According to DFT (r2SCAN), CaMnFeP2 [I-4m2] has an unscreened free-carrier plasma energy ħω_p of 1.70 eV, a smallest principal Drude plasma energy ħω_p of 1.59 eV, a lowest plasmon energy ħω_pl of 17.79 eV, a solar absorptance of an opaque sample of 56 %, a visible light transmittance of a 10 nm film of 32 % and a width of the hyperbolic frequency range of 0.00 eV.